The Fe_Ga–Be_i complex in hexagonal gallium mononitride (charge +1, spin 2, about Cs symmetry, nucleus: Ga with 4 N at 1.92 to 1.96 Å, 3.23 Å from the atom with the most spin) was studied in PBEsol on HSE06 geometries (remark: the isotropic part lacks core polarization), where its ⁶⁹Ga isotropic hyperfine coupling equals 18.4 MHz and its anisotropic part (A∥ − a_iso)/2 of the ⁶⁹Ga hyperfine interaction equals 1.37 MHz.
Tc incorporated on the Ga sublattice in monoclinic Ga2O3 (charge +3, spin 1/2, on the Ga site with 4 O at a mean 1.84 Å, about Cs symmetry, nucleus: Ga with 6 O at 1.91 to 2.20 Å, 3.49 Å from the atom with the most spin, mean of 2 alike) was studied in r²SCAN on HSE06 geometries (remark: the isotropic part lacks core polarization; in a test radical the isotropic part was over 25% off the all-electron value), where its ⁶⁹Ga isotropic hyperfine coupling equals 3.52 MHz and its anisotropic part (A∥ − a_iso)/2 of the ⁶⁹Ga hyperfine interaction equals 0.46 MHz.
The Ga_As–O_As complex in zinc-blende gallium monoarsenide (charge 0, spin 1/2, about C1 symmetry, nucleus: Ga with 3 As at 2.46 to 2.50 Å and 1 Ga at 2.49 Å, 2.49 Å from the atom with the most spin) was studied in r²SCAN on HSE06 geometries (remark: the isotropic part lacks core polarization; in a test radical the isotropic part was over 25% off the all-electron value), where its ⁶⁹Ga isotropic hyperfine coupling equals 264 MHz and its anisotropic part (A∥ − a_iso)/2 of the ⁶⁹Ga hyperfine interaction equals 24.0 MHz.